Computed values

Task: estimate the r2SCAN+rVV10 result for VRhS3 (P2/m, #10).
Answer: heat of formation -0.89 eV atom⁻¹

Q: What does r2SCAN+U give for V2CrO6 (Pc, #7)?
A: The density ρ is 4.64 g/cm³ and the energy relative to competing phases is 30 meV/atom.

Task: estimate the DFT (r2SCAN) result for CaBiPO4Cl2 (P-1, #2).
Answer: K_0 23 GPa

Q: What does DFT (r2SCAN) give for V2SrO4Se2 (P21, #4)?
A: The density ρ is 4.54 g/cm³, the energy relative to competing phases is 98 meV/atom, the cohesive energy is 5.27 eV atom⁻¹ and the density of states at the Fermi level is 0.15 per eV per atom.

Task: estimate the PBEsol+DMFT at 600 K with a fixed double counting result for GaCr2TiC2 (P63/mmc, #194) (double counting: fixed, bands: pbesol, kelvin: 600).
Answer: magnetic-ion share of the DMFT DOS at the gap edge where that share is smaller (0 if gapless or if a wide band sets the gap) 0.00 %

Task: estimate the DFT (r2SCAN) result for TbIrH3 (Cmcm) (remark: 4f moments left out).
Answer: total magnetic moment per atom 0.00 μB/atom

Task: estimate the DFT (r2SCAN) result for YAuF6 (P4/ncc).
Answer: density ρ 6.12 g/cm³, energy relative to competing phases 18 meV/atom and cohesive energy 4.42 eV atom⁻¹

Q: What does DFT (r2SCAN) give for Ti7SiN8 (Fm-3m, #225)?
A: The shear modulus is 177 GPa and the elastic modulus (E) is 441 GPa.

Task: estimate the DFT (r2SCAN) result for V2Al (I4/mmm).
Answer: density ρ 5.05 g/cm³, cohesive energy 4.54 eV atom⁻¹ and density of states at the Fermi level 0.843 per eV per atom

Task: estimate the DFT (r2SCAN) result for Zn3Cr3C (Fd-3m, #227).
Answer: volume 12.1 Å³/atom

Q: What does DFT (r2SCAN) give for VTiTbN4 (P4122, #91) (remark: 4f moments left out)?
A: The total magnetic moment per atom is 0.00 μB/atom.

Task: estimate the r2SCAN+rVV10 result for InHgSe (R-3m, #166).
Answer: density ρ 7.08 g/cm³, energy relative to competing phases 71 meV/atom and cohesive energy 2.38 eV atom⁻¹